{"formula": "4H-ZnS", "xc": "DFT-HSE06", "theoretical electronic band gap [eV]": 3.51, "expt.": "band gap = 3.85 eV (4H)"}